Calculated properties

α-cristobalite SiO2 (101) with silanol number αOH = 4.9 nm⁻² (single silanols), Ge atom (in C6H18Cl2GeSbSi2; bonded to 2 Cl and Sb, and to O of the surface) of the adsorbed product of the step O-GeCl3* + Sb(SiMe3)3 → O-GeCl2(Sb(SiMe3)2)* + SiMe3Cl (earlier: GeCl4 binds at O-H and loses Cl as HCl), coverage 0.61 per nm²
functional: r2SCAN on r2SCAN+rVV10 geometries
remark: the product may have lower forms; less sure, as electrons probably drifted into a level that the hole pulls down
Bader charge of Ge with the core hole (hole charge included): 1.48 e
number of electrons gained by the adsorbate on core-hole formation from Bader analysis, which overestimates the charge transfer: 0.17

clean Ge(100)-p(2×2) surface with asymmetric dimers, surface Ge atom (bonded to 3 Ge, and to Cl of the adsorbate; 0.7 Å below the adsorbate-free surface's top heavy atom) beside intact adsorbed TaCl5, coverage 0.78 per nm²
functional: r2SCAN on r2SCAN+rVV10 geometries
Bader effective charge of germanium in the ground state: 0.28 e
Bader charge of Ge with the core hole (hole charge included): 0.04 e

cubic Y2O3, Si–Ge defect pair (Si(Y)–Ge(Y)), charge +2, on the Y site with 6 O at 2.25 to 2.33 Å, atom: Ge with 4 O at 1.78 to 1.82 Å, part of the defect
functional: r2SCAN
ground-state partial charge on germanium from Bader analysis: 2.40 e

zinc-blende Si0.5Ge0.5, Ru replacing Si (Ru(Si)), an ordered alloy, charge 0, atom: Ge with 1 Ru at 2.37 Å and 3 Si at 2.41 Å, 2.4 Å from the defect
functional: r2SCAN
remark: metastable, as the same atoms form a lower defect
ground-state partial charge on germanium from Bader analysis: -0.14 e
Δq_Bader(Ge) relative to the pristine bulk: 0.21 e

Ge on W's site in amorphous W64B20N16, mean over sites
functional: r2SCAN
remark: a learned potential made the glass
Bader charge of Ge: -0.04 e
Bader volume of Ge: 13.7 Å³
Ge magnetic moment: 0 Bohr magnetons
shortest interatomic distance from Ge: 2.29 Å

Ir (space group Fm-3m), decohesion at a (111) layer of germanium atoms substituting for iridium, 3.91 Ge per nm² or 1 per 4 primitive cells of the plane, neutral cell, cut between atomic planes 2.22 Å apart, with Ge in the crystal before cleaving
functional: r2SCAN
Bader charge on Ge: 0.81 e
shortest Ge-Ir interatomic distance: 2.72 Å
elongation along the sheet normal: 0.02 Å

Ge_i in amorphous Ir45Ta55, relaxed from the largest voids, mean over sites
functional: r2SCAN
remark: a learned potential made the glass
net atomic charge of Ge at its resting site from Bader analysis: -0.32 e
V_Bader(Ge) at the energy minimum: 15.0 Å³
magnetic moment of Ge at rest: 0 Bohr magnetons
shortest interatomic distance from Ge after relaxation: 2.45 Å

Ge_i in amorphous W36Si14N50, relaxed from the largest voids, mean over sites
functional: r2SCAN
remark: a learned potential made the glass
Ge Bader charge in the transition state for the lowest-barrier migration hop: 0.45 e
volume assigned to germanium by Bader partitioning at the transition state of the lowest-activation-energy hop: 16.9 Å³
magnetic moment of Ge at the saddle point of the lowest-barrier hop: 0 Bohr magnetons
shortest interatomic distance to Ge at the saddle point of the minimum-barrier jump: 2.03 Å

ZrC (space group Fm-3m), Ge replacing Zr (Ge(Zr))
functional: r2SCAN
Bader charge on Ge: 1.29 e
local magnetic moment on Ge: 0 Bohr magnetons
relaxation volume: -2.8 Å³
shortest Ge-C interatomic distance: 2.15 Å

germanium in place of an tungsten atom in amorphous Ta40W35Si25, mean over sites
functional: r2SCAN
remark: a learned potential made the glass
Bader charge of Ge: -0.68 e
Bader volume of Ge: 16.5 Å³
Ge magnetic moment: 0 Bohr magnetons
shortest interatomic distance from Ge: 2.50 Å

4H-SiC, Ge–F defect pair (Ge(Si)–F(C)), 4H polytype, charge +3, on the C site with 4 Si at 1.88 to 1.90 Å and the Si site with 4 C at 1.89 to 1.90 Å, atom: Ge with 3 C at 1.89 Å and 1 F at 2.36 Å, part of the defect
functional: r2SCAN
ground-state partial charge on germanium from Bader analysis: 1.50 e

WSi2 (space group I4/mmm), Ge migration by the vacancy mechanism, on Si's site, paired with a vacancy of Si
functional: r2SCAN
q_Bader(Ge) at the transition state: -0.20 e
μ(Ge) at the transition state: 0 Bohr magnetons
relaxation volume ΔV_rel at the transition state: 2.0 Å³
d_min(Ge-Si) at the TS: 2.60 Å
d_min(Ge-W) at the TS: 2.62 Å